RbSnInCl6 [P312], (11-20) surface, 7.0 Å film / r2SCAN meta-GGA / avg. NN distance rNN: 2.544 Å / height difference between the highest and lowest nuclei in the film: 5.719 Å / closest atom–atom distance: 2.363 Å
ZnAl [P4/nmm], neutral Zn vacancy, 32-atom cell, Zn-rich / HSE06 hybrid DFT (remark: doubtful: it includes the strain energy of another functional's geometry) / energy of formation: 0.54 eV
YAgSn intermetallic, (10-10)-oriented film, about 8 Å thick, with gold in place of the outermost silver / vdW-DF-C09 / work function φ: 4.54 eV
Ru2Al3 intermetallic [I4/mmm], vanadium replacing Ru, site fraction 1/10 / HSE03 / density of states within about 0.4 eV of the Fermi energy: 0.206 states/eV per atom / spin polarisation in the vicinity of the Fermi level: -5.39 % / total spin moment per cell: 1.429 Bohr magnetons / maximum site-projected spin moment: 1.496 Bohr magnetons
nickel chloride (NiCl2) [P6_3mc], Te replacing Cl (site 2 of 2), site fraction 1/16 / rVV10 / substitution energy: 2.04 eV
Ba4PdZn3 intermetallic [Pmm2], neutral Zn vacancy (site 1 of 3), 32-atom simulation cell / r2SCAN meta-GGA / density of states within about 0.4 eV of the Fermi energy: 0.854 states/eV per atom
ordered MgZn0.75Cd0.25LaIn [P-43m] / HSE06 hybrid DFT / enthalpy of formation: -0.39 eV per atom
Pd3Ag2Sn [P2/m], Zn substituting for Pd (next to 6 Ag, 4 Pd and 2 Sn), 1 in 12 / HSE06 hybrid DFT / density of states within about 0.4 eV of the Fermi energy: 0.286 states/eV per atom
sodium silver fluoride (NaAgF2) [C2/m] / HSE06 hybrid DFT / enthalpy of formation: -1.94 eV per atom
Co4PtNi3 intermetallic [R3m], (11-20)-oriented surface, 5.1 Å thick layer / DFT (PBEsol) / work function φ: 4.67 eV
potassium copper hydride (KCuH2) [I-42d], neutral Cu vacancy, pure-element reservoirs, 32-atom supercell / SevenNet-l3i5 (machine-learned potential) / energy of formation: -0.26 eV
Sr2AuIn3 intermetallic [Cm], (010)-oriented surface, 9.7 Å thick layer / PET-OMat-S (machine-learned potential) / specific surface energy: 0.59 J/m²
ordered Hf0.8Zr0.2S2 [P-3m1], vanadium replacing Hf (site 1 of 2), site fraction 1/12 / BEEF-vdW / total spin moment per cell: 1 Bohr magnetons / maximum site-projected spin moment: 1.122 Bohr magnetons
Pd3Ag8 intermetallic [C2/m] / EAM (force field) / volume: 16.3 Å³ per atom
Ca4PbTe5 [I4/mmm], (100) surface, 9.0 Å film / HSE12 / electron affinity χ: 3.01 eV
ordered Sn0.5Ge0.25Si0.25 [P-3m1] / DFT (PBEsol) / elastic constant C33: 115.7 GPa / elastic constant C44: 23.21 GPa / VRH Poisson's ratio: 0.316 / hardness (Vickers, empirical estimate): 3.311 GPa / polycrystalline longitudinal elastic wave velocity vl: 4.004 km s⁻¹ / isotropic aggregate VS: 2.076 km s⁻¹